Simulation summary

* FeCoNi [Imm2]: MEAM (force field) cell volume per atom 11.4 Å³ per atom
* La₃TaO₇ [No. 65]: HSE06@PBE calculated Eg^dir 5.501 eV; vs measured: La3TaO7 (orthorhombic weberite, Cmcm): band gap 4.6 eV
* FeIr3Sn4 [R3]: PBE (remark: not the ground state) DOS at the Fermi level 0.595 states/eV per atom, spin polarisation in the vicinity of the Fermi level -65.61 %, largest atomic spin magnetic moment 1.689 Bohr magnetons
* Cd₂TeSe [No. 8], uniaxially strained by -1.5% along [010]: vdW-DF-cx conduction-band effective mass 0.06 m_e
* MgZnO₂ [No. 8]: TPSS conduction-band effective mass 0.26 m_e
* Al₄PAs₂Sb [No. 25], +3% isotropic strain within the (001) plane: PBEsol lattice constant a 4.187 Å, b lattice parameter 8.394 Å, unit cell dimension c 5.538 Å, volumetric mass density 3.502 g cm⁻³, average nearest-neighbour interatomic distance 2.466 Å, minimum first-shell coordination distance d_min of P 2.387 Å
* NbAg [No. 123]: r2SCAN incompressibility 155 GPa
* Pt₂Se₃Te [No. 164], (0001) biaxial strain, ε∥ = +2%, ε⊥ = 0: PBE+D3(BJ) calculated VBM–CBM gap 0.00 eV
* Pd₂MnNiO₄ [No. 10], at the lattice parameters of Pd₂CoNiO₄: PBEsol net magnetic moment μ 0.53 μ_B/atom
* K6ZnS4 [P63mc]: HSE06@PBE calculated VBM–CBM gap 3.05 eV
* tetragonal NaAlH₄: r2SCAN calculated VBM–CBM gap 5.21 eV
* WMoTe₄ [No. 187], uniaxially strained by +0.8% along [11̄00]: rVV10 lowest zone-center optical phonon frequency (negative if imaginary) 21.76 cm^-1